First-principles data

clean Al(111), band of the antisymmetric N-C stretch of CH3 bonded to N (mixed with the rock of CH3 bonded to N; the higher in wavenumber of 2 such; one mode per cell) at the reacting site after the step SiMe3* → SiMe2* + Me* (earlier: SiMe3(NMe2) dissociates at its bond to NMe2), 1.1 nm² cell | rev-vdW-DF2 (remark: such values missed their lab check in r2SCAN+rVV10; the product may have lower forms) | band position (harmonic approximation): 1085 1/cm
hydroxylated α-Al2O3(0001), with 15.3 bridging OH per nm², band of the O-H stretch of hydrogen-bonded OH bonded to two Al (the higher in wavenumber of 2 such; one mode per cell) at the reacting site after the step O-H* + (O)2MoF4* → (O)3MoF3* + HF (earlier: MoF6 binds at O-H and loses F as HF, then the grafted group loses F as HF to another O-H), 1.4 nm² cell | r2SCAN+rVV10 (remark: such values missed their lab check in r2SCAN+rVV10; the product may have lower forms) | band position (harmonic approximation): 3604 1/cm | harmonic vibrational frequency upon H-to-D isotopic substitution: 2624 1/cm
rock-salt MgO, Ti-H pair (Ti_Mg–H_i), charge -1, C3v symmetry, local vibrational mode: the highest of 2 | HSE06 at r2SCAN's lattice | harmonic wavenumber ν̃: 1959 1/cm
OH-terminated α-cristobalite SiO2(101) with 4.9 single Si-OH groups per nm², band of the symmetric C-H stretch of CH3 bonded to In (2 modes per cell) at the reacting site after the step O-SiMe3* + InMe3 → O-InMe2* + SiMe4 (earlier: SiMe3(NMe2) binds at O-H and loses NMe2 as HNMe2), 1.6 nm² cell | r2SCAN+rVV10 (remark: such values missed their lab check in r2SCAN+rVV10; the product may have lower forms) | harmonic vibrational frequency (intensity-weighted average): 3031 1/cm | Morse-estimated fundamental ν_01: 2903 1/cm | harmonic vibrational frequency upon H-to-D isotopic substitution: 2171 1/cm
2H-MoS2 [#194], Cl-N pair (Cl_S–N_S), 2H polytype, at the measured lattice, charge -1, Cs symmetry, local vibrational mode: the 2nd highest of 4 | RPBE | harmonic wavenumber ν̃: 567 1/cm
4H-SiC [#186], C-C pair (C_i–C_i), 4H polytype, charge +1, Cs symmetry, local vibrational mode: the highest of 4, shared by the defect's C and C | PBEsol at r2SCAN's lattice | harmonic wavenumber ν̃: 1658 1/cm
hydroxylated (-111) face of monoclinic-phase HfO2 with singly coordinated OH at 2.3 nm⁻² and bridging OH at 2.3 nm⁻², loss peak (mostly the O-H stretch of OH bonded to Hf) in the infrared difference spectrum (after less before, reacting groups only, field normal to the surface, 20 cm-1 line width) of the step O-H* + AlMe3 → O-AlMe2* + CH4, 1.3 nm² cell | r2SCAN+rVV10 (remark: such values missed their lab check in r2SCAN+rVV10; the product may have lower forms) | band position (harmonic approximation): 3809 1/cm
α-quartz GeO2 [P3121], P on Ge's site next to a vacancy of Ge, charge -1, C1 symmetry, local vibrational mode: the highest of 6 found about its light atoms, mainly a stretch of O-P | RPBE at r2SCAN's lattice (remark: its lab check passed, but had no case like this; further local modes may be missing) | harmonic wavenumber ν̃: 1242 1/cm
bixbyite In2O3 [Ia-3], N on O's site next to Si on In's site, charge +4, C1 symmetry, local vibrational mode: the 4th highest of 6 found about its light atoms | DFT (r2SCAN) (remark: its lab check passed, but had no case like this; the defect has a further local mode, which wasn't calculated) | harmonic wavenumber ν̃: 842 1/cm | harmonic wavenumber for ²⁸Si → ³⁰Si isotopic substitution at the Si atom of the defect: 837 1/cm | harmonic vibrational frequency with the defect's ¹⁴N replaced by ¹⁵N: 841 1/cm | harmonic frequency ω with an O atom 1.65 Å away from the defect's Si labeled as ¹⁸O instead of ¹⁶O: 814 1/cm
otherwise H-covered Si(001)-2×1 with a top layer of Ge, band of the symmetric Ge-Si stretch of Si bonded to two Ge (one mode per cell) at the reacting site after the step SiH2* → Si* + H2(g) (bridging the two atoms of one dimer (Ge and Ge)), 2.4 nm² cell | rev-vdW-DF2 (remark: the product may have lower forms) | band position (harmonic approximation): 369 1/cm
β-Si3N4(0001) with 6.0 NH2/nm² and 6.0 NH/nm², band of the bend of NH bonded to two B and Si (the higher in wavenumber of 2 such; one mode per cell) at the reacting site after the step N-H* + B2H6 → N-B2H5* + H2, 1.5 nm² cell | DFT-PBEsol (remark: such values missed their lab check in r2SCAN+rVV10; the product may have lower forms) | band position (harmonic approximation): 1327 1/cm
2H-WS2, N-vacancy pair (N_S–V_W), 2H polytype, at the measured lattice, charge 0, Cs symmetry, local vibrational mode: the 2nd highest of 2 | RPBE | harmonic wavenumber ν̃: 481 1/cm
hydroxylated monoclinic ZrO2(-111) (bridging OH density 4.5 nm⁻²), loss peak (mostly the O-H stretch of OH bonded to Hf and two Zr) in the infrared difference spectrum (after less before, reacting groups only, field normal to the surface, 20 cm-1 line width) of the step O-H* + O-HfCl3* → (O)2HfCl2* + HCl (earlier: HfCl4 binds at O-H and loses Cl as HCl), 1.3 nm² cell | r2SCAN+rVV10 (remark: such values missed their lab check in r2SCAN+rVV10; the product may have lower forms) | band position (harmonic approximation): 3716 1/cm
clean Ir(111), band of the bend of CH bonded to two C and Pt (mixed with the bend of CH bonded to two C and Ir; C-C stretch of CH bonded to two C and Pt; the 2nd highest in wavenumber of 4 such; one mode per cell) at the reacting site after the step Pt(MeCp)Me3 → Pt(MeCp)Me2* + Me*, 1.0 nm² cell | rev-vdW-DF2 (remark: such values missed their lab check in r2SCAN+rVV10; other bonds also changed, which the equation doesn't show; the product may have lower forms) | band position (harmonic approximation): 1044 1/cm
bare Ru(0001), band of the umbrella of CH3 bonded to N (mixed with the antisymmetric deformation of CH3 bonded to N; 2 modes per cell) at the reacting site before the step NMe2* → NMe* + CH3* (earlier: NMe2 is adsorbed alone), 1.0 nm² cell | r2SCAN+rVV10 (remark: such values missed their lab check in r2SCAN+rVV10) | harmonic vibrational frequency (intensity-weighted average): 1448 1/cm | harmonic vibrational frequency upon H-to-D isotopic substitution: 1063 1/cm
a-InGaZnO4 surface at a coverage of 6.9 OH/nm², band of the symmetric Si-H stretch of SiH2 bonded to two O (one mode per cell) at the reacting site after the step O-SiH2(NEt2)* + H2O → O-SiH2(OH)* + HNEt2 (earlier: SiH2(NEt2)2 binds at O-H and loses NEt2 as HNEt2), 1.2 nm² cell | r2SCAN+rVV10 (remark: such values missed their lab check in r2SCAN+rVV10; one small patch, and a learned potential made the glass; the product may have lower forms) | band position (harmonic approximation): 2154 1/cm | Morse-estimated fundamental ν_01: 2075 1/cm | harmonic vibrational frequency upon H-to-D isotopic substitution: 1544 1/cm
clean Ta(110), band of the bend of CH bonded to two C and two Ta (mixed with the skeletal bend at CH bonded to two C and two Ta; the 8th highest in wavenumber of 9 such; one mode per cell) at the reacting site after the step RuCp2 → Ru(C5H5)* + C5H5*, 1.2 nm² cell | rev-vdW-DF2 (remark: such values missed their lab check in r2SCAN+rVV10; the product may have lower forms) | band position (harmonic approximation): 745 1/cm
alpha-GaN, P-vacancy pair (P_N–V_N), charge +3, Cs symmetry, local vibrational mode: the 3rd highest of 3, in a phonon gap | RPBE at r2SCAN's lattice (remark: its lab check passed, but had no case like this) | harmonic wavenumber ν̃: 416 1/cm
zircon-type ZrSiO4, N-P pair (N_O–P_Si), charge -2, Cs symmetry, local vibrational mode: the highest of 3, mainly a stretch of P-N | DFT (r2SCAN) (remark: its lab check passed, but had no case like this; may lie within the host's longitudinal optical band) | harmonic wavenumber ν̃: 1157 1/cm | harmonic vibrational frequency with the defect's ¹⁴N replaced by ¹⁵N: 1136 1/cm
cubic diamond (C), Ge-C pair (Ge_C–C_i), charge -1, Cs symmetry, local vibrational mode: the 2nd highest of 5 found about its light atoms | PBEsol at r2SCAN's lattice (remark: the defect has a further local mode, which wasn't calculated) | harmonic wavenumber ν̃: 1613 1/cm
HfZrO4 [Pc], Si on Hf's site next to Sr on Hf's site, polar orthorhombic phase, Hf and Zr in alternate (001) planes, charge -2, C1 symmetry, local vibrational mode: the 3rd highest of 3, mainly a stretch of O-Si | PBEsol at r2SCAN's lattice (remark: its lab check passed, but had no case like this; may lie within the host's longitudinal optical band) | harmonic wavenumber ν̃: 792 1/cm
monoclinic Ga2O3, Be-S pair (Be_Ga–S_O), charge +1, at a 4-fold site of Ga and a 3-fold site of O, C1 symmetry, local vibrational mode: the only one | DFT (r2SCAN) (remark: its lab check passed, but had no case like this; may lie within the host's longitudinal optical band) | harmonic wavenumber ν̃: 840 1/cm | harmonic frequency ω with an O atom 1.60 Å away from the defect's Be labeled as ¹⁸O instead of ¹⁶O: 833 1/cm
adsorbate-free hexagonal La2O3(0001), band of the antisymmetric Si-C stretch of CH3 bonded to Si (mixed with the rock of CH3 bonded to Si; 2 modes per cell) at the reacting site after the step SiMe3(NMe2) → SiMe3* + NMe2*, 1.2 nm² cell | r2SCAN+rVV10 (remark: such values missed their lab check in r2SCAN+rVV10; the product may have lower forms) | harmonic vibrational frequency (intensity-weighted average): 678 1/cm | harmonic vibrational frequency upon H-to-D isotopic substitution: 550 1/cm
diamond-cubic Ge [Fd-3m], In on Ge's site next to P on Ge's site, at the measured lattice, charge 0, C3v symmetry, local vibrational mode: the 2nd highest of 2 | hybrid DFT (HSE06) | harmonic frequency calculated in the 64-atom host supercell with one k-point: 346 1/cm
TiN(111) with one monolayer of O continuing the lattice at the next N sites, every third O carrying H, band of the antisymmetric Ti-O stretch of OH bonded to three Ti (mixed with the antisymmetric Ti-O stretch of O bonded to Mo and three Ti; 5 modes per cell) at the reacting site after the step O-H* + MoO2Cl2 → O-MoO2Cl* + HCl, 0.9 nm² cell | rev-vdW-DF2 (remark: such values missed their lab check in r2SCAN+rVV10; an idealized termination; the product may have lower forms; less sure, as it couples to atoms that were held) | harmonic vibrational frequency (intensity-weighted average): 354 1/cm
CuAu-type InGaAs2, H-H pair (H_i–H_i), In and Ga in alternate (001) planes (the real alloy is mostly random), charge 0, Cs symmetry, local vibrational mode: the highest of 4, mainly a stretch of H-H | PBEsol at r2SCAN's lattice | harmonic frequency calculated in the 64-atom host supercell with one k-point: 3809 1/cm
cubic Y2O3, Al-O pair (Al_Y–O_i), charge -2, C1 symmetry, local vibrational mode: the 3rd highest of 5, mainly a stretch of O-Al | DFT (r2SCAN) (remark: its lab check passed, but had no case like this) | harmonic wavenumber ν̃: 707 1/cm | harmonic frequency ω with an O atom 1.80 Å away from the defect's Al labeled as ¹⁸O instead of ¹⁶O: 690 1/cm